Simulation summary

Formula, Case, Method, Remark, "log10 of the net rate per site in s⁻¹ at 150 °C, ignoring competing reactions", "log10 of the net rate per site in s⁻¹ at 250 °C, ignoring competing reactions", "log10 of the net rate per site in s⁻¹ at 350 °C, ignoring competing reactions"
amorphous SiO2 film surface with an areal OH density of 4.1/nm², "reaction O-H* + HfCl4 → O-HfCl3* + HCl at a full inhibitor layer of trimethoxy(phenyl)silane (bound by SiPh(OMe)3 + H* → SiC8H11O2* + CH4O; 2.1 per nm²), 1.45 nm² slab cell, gas phase at 10 Pa", transition-state theory on ωB97M-V//r2SCAN+rVV10, not checked against measurements; one patch of a glass that a learned potential made; the slab has a lower form; with estimated vibrations, 2.9, 4.0, 4.0